{"formula": "Na3As-type Na₃Sb", "case": "+2% (0001) biaxial strain", "xc": "DFT-PBEsol", "remark": "without LO-TO splitting", "top zone-centre optical mode [cm-1]": 203}
{"formula": "AlBN₂", "sg": "P4̄m2, No. 115", "case": "+2% (110) biaxial strain, out-of-plane dimension fixed", "xc": "HSE06@PBE", "calculated lowest direct bandgap [eV]": 4.425}